First-principles data

crystal	space group	method	result
tetragonal C12H10Br2Te	I41, tetragonal	r2SCAN+rVV10 shifted to the HSE06 gap	ordinary index n_o at 589 nm (E ⊥ c) 2.17; refractive index at 589 nm for light polarized along c 1.91
orthorhombic GaGeTe3	Cmc21, orthorhombic	r2SCAN+rVV10	volume-normalised absorption cross-section of a small spherical particle in water over 400–700 nm 7.0 μm²/μm³; volume-normalised absorption cross-section of a small spherical particle in water over 700–1350 nm 4.9 μm²/μm³